The (11-20) surface of InGa4N2As3 (R3m) (3.7 Å film) was studied in LDA (remark: doubtful: it includes the strain energy of another functional's geometry), where its γ_surf equals 0.28 J/m².
Within PET-MAD-S 1.6 (machine-learned potential), the (110) surface of PdSn (Pnma) (9.9 Å film) is found to have a γ_surf of 1.15 J/m².
Within EAM (force field), a (001) slab of monoclinic Pt7Ag5 (C2/m) (t_film = 6.9 Å) is found to have a γ_surf of 2.22 J/m².
Within r²SCAN+SOC, the (001) surface of Rb2SrSnTe4 (I-42m) (8.0 Å film) (remark: doubtful: it includes the strain energy of another functional's geometry) is found to have a γ_surf of 0.45 J/m².
Within r²SCAN+rVV10, a (100) slab of tetragonal Cs2OsO2Cl4 (I4/mmm) (t_film = 3.6 Å) is found to have a γ_surf of 0.22 J/m².
Within HSE06, a (100) slab of tetragonal ScRhPtSn (I-4m2) (t_film = 6.3 Å) (remark: doubtful: it includes the strain energy of another functional's geometry) is found to have a γ_surf of 1.54 J/m².
A (100) slab of tetragonal Ti5In2Sb (I4/mmm) (t_film = 8.3 Å) was studied in PET-OMAD-S (machine-learned potential), where its γ_surf equals 1.39 J/m².
Within r²SCAN+SOC, a (110) slab of cubic MgZrPdCu (F-43m) (t_film = 11.3 Å) (remark: doubtful: it includes the strain energy of another functional's geometry) is found to have a γ_surf of 1.48 J/m².
A (100) slab of tetragonal MgAgCu (P4/nmm) (t_film = 7.6 Å) was studied in r2SCAN, where its γ_surf equals 1.23 J/m².
Within r2SCAN, a (100) slab of monoclinic CdSnO2 (P21/m) (t_film = 11.9 Å) is found to have a γ_surf of 0.60 J/m².
Within SOGGA, a (100) slab of tetragonal Pt2CuZn (I4/mmm) (t_film = 4.0 Å) (remark: doubtful: it includes the strain energy of another functional's geometry) is found to have a γ_surf of 2.19 J/m².
A (110) slab of tetragonal Fe3CoPt4 (P4/mmm) (t_film = 5.7 Å) was studied in HISS (remark: doubtful: it includes the strain energy of another functional's geometry), where its γ_surf equals 1.89 J/m².
Within mBEEF, the (001) surface of YFeAl4 (Pmma) (6.7 Å film) (remark: doubtful: it includes the strain energy of another functional's geometry) is found to have a γ_surf of 1.45 J/m².
Within PBEsol, the (101) surface of Ca2Rh (I4/mcm) (9.2 Å film) is found to have a γ_surf of 0.77 J/m².
Within HSE06, a (11-20) slab of rhombohedral CoNi3 (R-3m) (t_film = 4.9 Å) (remark: doubtful: it includes the strain energy of another functional's geometry) is found to have a γ_surf of 1.79 J/m².
A (111) slab of ceria (CeO2) (Fm-3m) (t_film = 15.6 Å) was studied in optB88-vdW (remark: doubtful: it includes the strain energy of another functional's geometry), where its γ_surf equals 0.86 J/m². In the lab, CeO2 (Fm-3m) shows a mean surface energy of 0.86 J/m² (surface enthalpy, hydrated surface, averaged over facets, calorimetry on nanoparticles).
The (100) surface of Ag4Al5 (P-1) (12.1 Å film) was studied in HSE12 (remark: doubtful: it includes the strain energy of another functional's geometry), where its γ_surf equals 0.98 J/m².
A (010) slab of orthorhombic Ca3Al2Si2 (Immm) (t_film = 6.7 Å) was studied in PBEsol, where its γ_surf equals 1.01 J/m².
The (10-10) surface of Y3RuAl3Sn2 (P-62m) (18.6 Å film) was studied in HSE03 (remark: doubtful: it includes the strain energy of another functional's geometry), where its γ_surf equals 1.16 J/m².
A (010) slab of monoclinic Au4Sn2Bi3 (C2/m) (t_film = 4.2 Å) was studied in HSE06 (remark: doubtful: it includes the strain energy of another functional's geometry), where its γ_surf equals 0.33 J/m².
Within r2SCAN, a (010) slab of monoclinic Sc6SiS5 (C2/m) (t_film = 16.5 Å) is found to have a γ_surf of 1.10 J/m².
A (110) slab of cubic RhPtNiGa (F-43m) (t_film = 6.3 Å) was studied in HSE06 (remark: doubtful: it includes the strain energy of another functional's geometry), where its γ_surf equals 1.18 J/m².
Within AM05, a (010) slab of orthorhombic Al2MnWO8 (Cmmm) (t_film = 9.7 Å) (remark: doubtful: it includes the strain energy of another functional's geometry) is found to have a γ_surf of 0.49 J/m².
A (110) slab of tetragonal ZrV2Ru3 (P4/mmm) (t_film = 4.2 Å) was studied in mBEEF (remark: doubtful: it includes the strain energy of another functional's geometry), where its γ_surf equals 2.35 J/m².
A (100) slab of orthorhombic ZrMoSi (Pnma) (t_film = 13.9 Å) was studied in mBEEF (remark: doubtful: it includes the strain energy of another functional's geometry), where its γ_surf equals 2.86 J/m².
Within r2SCAN, a (010) slab of monoclinic Ba2SiO4 (P21/m) (t_film = 14.2 Å) is found to have a γ_surf of 0.64 J/m².
Within r2SCAN, the (100) surface of LaRhGa (P4/nmm) (6.4 Å film) is found to have a γ_surf of 1.04 J/m².
Within r²SCAN+SOC, a (010) slab of orthorhombic LaPdGaAl2 (Imm2) (t_film = 8.7 Å) is found to have a γ_surf of 1.25 J/m².
Within HSE06, a (001) slab of monoclinic Y3Te2S2 (C2/m) (t_film = 21.5 Å) (remark: doubtful: it includes the strain energy of another functional's geometry) is found to have a γ_surf of 0.35 J/m².
Within HSE06, a (100) slab of tetragonal Cs2PbCl2At2 (I4/mmm) (t_film = 5.7 Å) is found to have a γ_surf of 0.10 J/m².
The (001) surface of GdVO3 (Pnma) (10.5 Å film) was studied in PBEsol (remark: not the ground state), where its γ_surf equals 1.43 J/m².
A (11-20) slab of hexagonal InSnSb (P63mc) (t_film = 8.5 Å) was studied in PET-MAD-S 1.6 (machine-learned potential), where its γ_surf equals 0.41 J/m².